DFT results

Formula & System & Functional & Remark & Initial-state Pt 4f BE with the defect minus that without it, for one atom 3.5 Å from the defect center [eV] & Initial-state Hf 4f BE with the defect minus that without it, for one atom 3.5 Å from the defect center [eV] & Initial-state O 1s BE with the defect minus that without it, for one atom 3.6 Å from the defect center [eV] \\
\hline
Pt(111)/m-HfO2(010)/Pt(111) MIM stack & interstitial F (1.9 Å into the monoclinic HfO2(010) from the electrode's outer plane; nearest its centre are F at 0.0 Å, Hf at 2.1 Å and Hf at 2.1 Å) in a stack & PBEsol on r2SCAN geometries & atoms' shifts narrowly missed their lab check; one small model of the interface & -0.05 & -0.08 & 0.06 \\